Computed values

[transition-state theory on ωB97M-V//r²SCAN+rVV10] amorphous Ta2O5 film surface with an areal OH density of 4.7/nm², reaction [C4H9S]* + HfCl4 → Cl* + [C4H9S]HfCl3 at a full inhibitor layer of butanethiol (bound by BuSH + OH* → C4H9S* + H2O; 3.1 per nm²), 1.27 nm² cell, gas at 10 Pa (remark: not checked against measurements; a lower path may exist; from a constrained structure, not a true saddle; in the adsorbed product the ligand only bridges to the surface; one patch of a glass that a learned potential made; the product can fall back, so it assumes a further step that takes 1 s; the products lie above the transition state; the slab has a lower form; the top may be a constrained point on the way into the layer; with estimated vibrations): log₁₀ of the net reaction rate per surface site (s⁻¹) at 150 °C, side reactions ignored = -7.5, log₁₀ of the net reaction rate per surface site (s⁻¹) at 250 °C, side reactions ignored = -4.9, log₁₀ of the net reaction rate per surface site (s⁻¹) at 350 °C, side reactions ignored = -1.1
[transition-state theory on optB88-vdW//r²SCAN+rVV10] amorphous TiO2 film surface with an areal OH density of 4.1/nm², reaction [C4H9S]* + Ti(NMe2)4 → NMe2* + [C4H9S]Ti(NMe2)3 (Ti(NMe2)4 = tetrakis(dimethylamido)titanium) at a full inhibitor layer of butanethiol (bound by BuSH + OH* → C4H9S* + H2O; 2.7 per nm²), 1.46 nm² cell, gas at 10 Pa (remark: not checked against measurements; in the adsorbed product the ligand only bridges to the surface; no saddle was found; one patch of a glass that a learned potential made; the products lie above the transition state; with estimated vibrations): log₁₀ of the net reaction rate per surface site (s⁻¹) at 150 °C, side reactions ignored = -0.6, log₁₀ of the net reaction rate per surface site (s⁻¹) at 250 °C, side reactions ignored = 0.2, log₁₀ of the net reaction rate per surface site (s⁻¹) at 350 °C, side reactions ignored = 0.7
[transition-state theory on rev-vdW-DF2//r²SCAN+rVV10] bare tetragonal W2N(001), of the β-Mo2N type, reaction SiMe3(NMe2) → SiMe3* + NMe2* (SiMe3(NMe2) = (dimethylamino)trimethylsilane), 1.46 nm² cell, gas at 10 Pa (remark: this method missed its lab check on sticking probabilities; a lower path may exist; a structure isn't fully relaxed; its electronic state is in doubt; the product can fall back, so it assumes a further step that takes 1 s; the slab has a lower form; with estimated vibrations): log₁₀ of the net reaction rate per surface site (s⁻¹) at 150 °C, side reactions ignored = 0.3, log₁₀ of the net reaction rate per surface site (s⁻¹) at 250 °C, side reactions ignored = -2.5, log₁₀ of the net reaction rate per surface site (s⁻¹) at 350 °C, side reactions ignored = -4.9, log₁₀ of the net reaction rate per surface site (s⁻¹) at 450 °C, side reactions ignored = -6.5
[transition-state theory on optB88-vdW//r²SCAN+rVV10] bare C54-TiSi2(001), reaction HfCl4 → HfCl3* + Cl*, 1.57 nm² cell, gas at 10 Pa (remark: r2SCAN+rVV10 missed its lab check on sticking probabilities; an unconfirmed saddle; other bonds change too; the product can fall back, so it assumes a further step that takes 1 s; the product is barely a minimum; the saddle may be that of another motion; the slab has a lower form; with estimated vibrations): log₁₀ of the net reaction rate per surface site (s⁻¹) at 150 °C, side reactions ignored = -0.6, log₁₀ of the net reaction rate per surface site (s⁻¹) at 250 °C, side reactions ignored = -0.4, log₁₀ of the net reaction rate per surface site (s⁻¹) at 350 °C, side reactions ignored = -0.3, log₁₀ of the net reaction rate per surface site (s⁻¹) at 450 °C, side reactions ignored = -0.2
[transition-state theory on HSE06-D3(BJ)//r²SCAN+rVV10] amorphous Al2O3 film surface with an areal OH density of 7.2/nm², reaction pyrrole → NC4H4* + H* (by N-H scission), 1.11 nm² cell, gas at 10 Pa (remark: r2SCAN+rVV10 missed its lab check on sticking probabilities; includes a surface proton's move; one patch of a glass that a learned potential made; the product can fall back, so it assumes a further step that takes 1 s; the slab has a lower form; with estimated vibrations): log₁₀ of the net reaction rate per surface site (s⁻¹) at 150 °C, side reactions ignored = -17.0, log₁₀ of the net reaction rate per surface site (s⁻¹) at 250 °C, side reactions ignored = -16.4, log₁₀ of the net reaction rate per surface site (s⁻¹) at 350 °C, side reactions ignored = -16.0, log₁₀ of the net reaction rate per surface site (s⁻¹) at 450 °C, side reactions ignored = -15.7
[transition-state theory on r²SCAN+rVV10] pristine Ru(0001), reaction HfCp(NMe2)3 → C11H22HfN3* + H* (by C-H scission; HfCp(NMe2)3 = (cyclopentadienyl)tris(dimethylamido)hafnium) at a full inhibitor layer of ethanethiol (bound by EtSH → C2H5S* + ½ H2; 6.3 per nm²), 1.57 nm² cell, gas at 10 Pa (remark: not checked against measurements; a product has no bond to the surface, and might desorb; an unconfirmed saddle; assumes that the H is carried off; with estimated vibrations): log₁₀ of the net reaction rate per surface site (s⁻¹) at 150 °C, side reactions ignored = -30.0, log₁₀ of the net reaction rate per surface site (s⁻¹) at 250 °C, side reactions ignored = -25.6, log₁₀ of the net reaction rate per surface site (s⁻¹) at 350 °C, side reactions ignored = -22.6
[transition-state theory on r²SCAN+rVV10] O-terminated TiN(111) with 1 ML O on the sites of the next N layer and H on 1/3 of the O atoms, reaction Ru(tmm)(CO)3 → Ru(tmm)(CO)2* + CO (Ru(tmm)(CO)3 = tricarbonyl(trimethylenemethane)ruthenium) at a full inhibitor layer of trimethoxy(propyl)silane (bound by Si(nPr)(OMe)3 + H* → SiC5H13O2* + CH4O; 1.8 per nm²), 1.62 nm² cell, gas at 10 Pa (remark: not checked against measurements; from a constrained structure, not a true saddle; the separated products may be too high; with estimated vibrations): log₁₀ of the net reaction rate per surface site (s⁻¹) at 150 °C, side reactions ignored = -19.2, log₁₀ of the net reaction rate per surface site (s⁻¹) at 250 °C, side reactions ignored = -15.6, log₁₀ of the net reaction rate per surface site (s⁻¹) at 350 °C, side reactions ignored = -13.1
[transition-state theory on r²SCAN+rVV10] amorphous SiO2 with 4.1 OH per nm², reaction Ru(tmm)(CO)3 → Ru(tmm)(CO)2* + CO (Ru(tmm)(CO)3 = tricarbonyl(trimethylenemethane)ruthenium) at a full inhibitor layer of trimethoxy(phenyl)silane (bound by SiPh(OMe)3 + H* → SiC8H11O2* + CH4O; 2.1 per nm²), less one molecule per cell,, 1.45 nm² cell, gas at 10 Pa (remark: not checked against measurements; an unconfirmed saddle; one patch of a glass that a learned potential made; the reference layer relaxed to a lower form; the slab has a lower form; with estimated vibrations): log₁₀ of the net reaction rate per surface site (s⁻¹) at 150 °C, side reactions ignored = -14.6, log₁₀ of the net reaction rate per surface site (s⁻¹) at 250 °C, side reactions ignored = -12.1, log₁₀ of the net reaction rate per surface site (s⁻¹) at 350 °C, side reactions ignored = -10.4
[transition-state theory on r²SCAN+rVV10] pristine W(110), reaction MoCl5 → MoCl4* + Cl* at a full inhibitor layer of trimethoxy(propyl)silane (bound by Si(nPr)(OMe)3 → SiC5H13O2* + CH2O* + ½ H2; 2.0 per nm²), less one molecule per cell,, 1.48 nm² cell, gas at 10 Pa (remark: not checked against measurements; from a constrained structure, not a true saddle; other bonds change too; the product can fall back, so it assumes a further step that takes 1 s; the reference layer relaxed to a lower form; with estimated vibrations): log₁₀ of the net reaction rate per surface site (s⁻¹) at 250 °C, side reactions ignored = -0.6, log₁₀ of the net reaction rate per surface site (s⁻¹) at 400 °C, side reactions ignored = -0.3, log₁₀ of the net reaction rate per surface site (s⁻¹) at 550 °C, side reactions ignored = -0.1
[transition-state theory on optB88-vdW//r²SCAN+rVV10] pristine Mo(110), reaction SiH2(NEt2)2 → C8H21N2Si* + H* (by C-H scission; SiH2(NEt2)2 = bis(diethylamino)silane) at a full inhibitor layer of aniline (bound by aniline → C6H6N* + ½ H2; 2.6 per nm²), 1.54 nm² cell, gas at 10 Pa (remark: not checked against measurements; assumes that the H is carried off; with estimated vibrations): log₁₀ of the net reaction rate per surface site (s⁻¹) at 150 °C, side reactions ignored = -24.9, log₁₀ of the net reaction rate per surface site (s⁻¹) at 250 °C, side reactions ignored = -20.8, log₁₀ of the net reaction rate per surface site (s⁻¹) at 350 °C, side reactions ignored = -17.9
[transition-state theory on optB88-vdW//r²SCAN+rVV10] pristine Cu(111), reaction [C5H4N]* + Ru(dmbd)(CO)3 → [C5H4N]Ru(dmbd)(CO)2* + CO (Ru(dmbd)(CO)3 = tricarbonyl(2,3-dimethylbutadiene)ruthenium) at a full inhibitor layer of pyridine (bound by pyridine → C5H4N* + ½ H2; 4.7 per nm²), less one molecule per cell,, 1.48 nm² cell, gas at 10 Pa (remark: not checked against measurements; from a constrained structure, not a true saddle; the final products' energy is unknown; with estimated vibrations): log₁₀ of the net reaction rate per surface site (s⁻¹) at 150 °C, side reactions ignored = -37.7, log₁₀ of the net reaction rate per surface site (s⁻¹) at 250 °C, side reactions ignored = -31.2, log₁₀ of the net reaction rate per surface site (s⁻¹) at 350 °C, side reactions ignored = -26.7
[transition-state theory on HSE06-D3(BJ)//r²SCAN+rVV10] amorphous HfO2 film surface with an areal OH density of 6.7/nm², reaction [C5H13O2Si]* + Hf(MeCp)2Me(OMe) → Me* + [C5H13O2Si]Hf(MeCp)2(OMe)* (Hf(MeCp)2Me(OMe) = methoxo(methyl)bis(methylcyclopentadienyl)hafnium) at a full inhibitor layer of trimethoxy(propyl)silane (bound by Si(nPr)(OMe)3 + H* → SiC5H13O2* + CH4O; 2.5 per nm²), 1.19 nm² cell, gas at 10 Pa (remark: not checked against measurements; from a constrained structure, not a true saddle; one patch of a glass that a learned potential made; the final products' energy is unknown; with estimated vibrations): log₁₀ of the net reaction rate per surface site (s⁻¹) at 150 °C, side reactions ignored = -35.9, log₁₀ of the net reaction rate per surface site (s⁻¹) at 250 °C, side reactions ignored = -29.8, log₁₀ of the net reaction rate per surface site (s⁻¹) at 350 °C, side reactions ignored = -25.7
[transition-state theory on rev-vdW-DF2//r²SCAN+rVV10] disordered RuO2 adlayer on Ru(0001) with surface OH coverage of 3.8 per nm² (model of native RuOx on Ru), reaction Ru(tmm)(CO)3 → Ru(tmm)(CO)2* + CO (Ru(tmm)(CO)3 = tricarbonyl(trimethylenemethane)ruthenium), 1.57 nm² cell, gas at 10 Pa (remark: this method missed its lab check on sticking probabilities; includes a change of the surface's moments; its electronic state is in doubt; one patch of a glass that a learned potential made; other bonds change too; the adsorbed molecule has a nearly broken bond; the adsorbed product is no minimum; with estimated vibrations): log₁₀ of the net reaction rate per surface site (s⁻¹) at 150 °C, side reactions ignored = -8.6, log₁₀ of the net reaction rate per surface site (s⁻¹) at 250 °C, side reactions ignored = -7.2, log₁₀ of the net reaction rate per surface site (s⁻¹) at 350 °C, side reactions ignored = -6.2, log₁₀ of the net reaction rate per surface site (s⁻¹) at 450 °C, side reactions ignored = -5.5
[transition-state theory on r²SCAN+rVV10] a-Si3N4 with an areal density of 4.3 per nm² for NH2 and 4.3 per nm² for NH, reaction N-H* + HfCl4 → N-HfCl3* + HCl at a full inhibitor layer of benzoic acid (bound by PhCOOH + NH2* → C7H5O2* + NH3; 4.3 per nm²), less one molecule per cell,, 1.16 nm² cell, gas at 10 Pa (remark: not checked against measurements; its edge-sharing tetrahedra may be unusually reactive; one patch of a glass that a learned potential made; the slab has a lower form; with estimated vibrations): log₁₀ of the net reaction rate per surface site (s⁻¹) at 150 °C, side reactions ignored = -14.0, log₁₀ of the net reaction rate per surface site (s⁻¹) at 250 °C, side reactions ignored = -11.7, log₁₀ of the net reaction rate per surface site (s⁻¹) at 350 °C, side reactions ignored = -10.1
[transition-state theory on r²SCAN+rVV10] H-capped germanium (100)-(2×1) surface, one H on each atom of the dimers, reaction GeCl4 → GeCl3* + Cl*, 1.28 nm² cell, gas at 10 Pa (remark: this method missed its lab check on sticking probabilities; from a constrained structure, not a true saddle; the product can fall back, so it assumes a further step that takes 1 s; with estimated vibrations): log₁₀ of the net reaction rate per surface site (s⁻¹) at 150 °C, side reactions ignored = -8.7, log₁₀ of the net reaction rate per surface site (s⁻¹) at 250 °C, side reactions ignored = -7.0, log₁₀ of the net reaction rate per surface site (s⁻¹) at 350 °C, side reactions ignored = -6.9, log₁₀ of the net reaction rate per surface site (s⁻¹) at 450 °C, side reactions ignored = -7.6
[transition-state theory on ωB97M-V//r²SCAN+rVV10] H-capped silicon (100)-(2×1) surface, one H on each atom of the dimers, reaction Si-H* + HfCp2Me2 → Si-Hf(C5H5)2Me* + CH4 (HfCp2Me2 = bis(cyclopentadienyl)dimethylhafnium), 1.18 nm² cell, gas at 10 Pa (remark: r2SCAN+rVV10 missed its lab check on sticking probabilities): log₁₀ of the net reaction rate per surface site (s⁻¹) at 150 °C, side reactions ignored = -9.1, log₁₀ of the net reaction rate per surface site (s⁻¹) at 250 °C, side reactions ignored = -7.8, log₁₀ of the net reaction rate per surface site (s⁻¹) at 350 °C, side reactions ignored = -6.9, log₁₀ of the net reaction rate per surface site (s⁻¹) at 450 °C, side reactions ignored = -6.3
[transition-state theory on r²SCAN+rVV10] (2×1)-reconstructed Si0.5Ge0.5(100) with each dimer atom capped by one H, reaction Ge2H6 → GeH2(GeH3)* + H* (opening one of the surface's Si-Ge bonds), 1.22 nm² cell, gas at 10 Pa (remark: this method missed its lab check on sticking probabilities; one random arrangement of the alloy; with estimated vibrations): log₁₀ of the net reaction rate per surface site (s⁻¹) at 150 °C, side reactions ignored = -19.3, log₁₀ of the net reaction rate per surface site (s⁻¹) at 250 °C, side reactions ignored = -15.5, log₁₀ of the net reaction rate per surface site (s⁻¹) at 350 °C, side reactions ignored = -12.8, log₁₀ of the net reaction rate per surface site (s⁻¹) at 450 °C, side reactions ignored = -10.8
[transition-state theory on optB88-vdW//r²SCAN+rVV10] OH-terminated wz-CoO(0001), 5.7 bridge-bonded OH per nm², a model for cobalt's native oxide, reaction O-H* + hexyne → O-(hexyne·H)* (hexyne = 3-hexyne), 1.40 nm² cell, gas at 10 Pa (remark: r2SCAN+rVV10 missed its lab check on sticking probabilities; a lower path may exist; this method nearly closes the oxide's gap): log₁₀ of the net reaction rate per surface site (s⁻¹) at 150 °C, side reactions ignored = 1.8, log₁₀ of the net reaction rate per surface site (s⁻¹) at 250 °C, side reactions ignored = 1.2, log₁₀ of the net reaction rate per surface site (s⁻¹) at 350 °C, side reactions ignored = 0.4, log₁₀ of the net reaction rate per surface site (s⁻¹) at 450 °C, side reactions ignored = -1.5
[transition-state theory on r²SCAN+rVV10] pristine Pt(111), reaction aniline → C6H6N* + H* (by C-H scission), 1.07 nm² cell, gas at 10 Pa (remark: this method missed its lab check on sticking probabilities; assumes that the H is carried off; its electronic state is in doubt; with estimated vibrations): log₁₀ of the net reaction rate per surface site (s⁻¹) at 150 °C, side reactions ignored = -2.8, log₁₀ of the net reaction rate per surface site (s⁻¹) at 250 °C, side reactions ignored = 0.1, log₁₀ of the net reaction rate per surface site (s⁻¹) at 350 °C, side reactions ignored = 2.1, log₁₀ of the net reaction rate per surface site (s⁻¹) at 450 °C, side reactions ignored = 3.5
[transition-state theory on ωB97M-V//r²SCAN+rVV10] hydroxylated m-ZrO2(-111), bridging OH coverage 4.5 nm⁻², reaction butanal → C4H7O* + H* (as an enolate), 1.33 nm² cell, gas at 10 Pa (remark: r2SCAN+rVV10 missed its lab check on sticking probabilities; a by-product's leaving isn't counted; includes a rearrangement of the surface; the product can fall back, so it assumes a further step that takes 1 s; with estimated vibrations): log₁₀ of the net reaction rate per surface site (s⁻¹) at 150 °C, side reactions ignored = -5.5, log₁₀ of the net reaction rate per surface site (s⁻¹) at 250 °C, side reactions ignored = -7.1, log₁₀ of the net reaction rate per surface site (s⁻¹) at 350 °C, side reactions ignored = -8.3, log₁₀ of the net reaction rate per surface site (s⁻¹) at 450 °C, side reactions ignored = -9.2
[transition-state theory on ωB97M-V//r²SCAN+rVV10] AlN(0001) with 0.75 ML NH2 and 0.25 ML NH3 on the surface Al atoms, after the reaction N-H* + MoO2Cl2 → N-MoO2Cl* + HCl, reaction MoO2Cl* + H2 → MoHO2* + HCl, 1.00 nm² cell, gas at 10 Pa (remark: not checked against measurements; the adsorbed by-product has given its proton to another atom; the polar slab has an unscreened field; the precursor's own reaction is doubtful; the reference surface relaxed to a lower form): log₁₀ of the net reaction rate per surface site (s⁻¹) at 150 °C, side reactions ignored = -18.8, log₁₀ of the net reaction rate per surface site (s⁻¹) at 250 °C, side reactions ignored = -14.9, log₁₀ of the net reaction rate per surface site (s⁻¹) at 350 °C, side reactions ignored = -12.2, log₁₀ of the net reaction rate per surface site (s⁻¹) at 450 °C, side reactions ignored = -10.3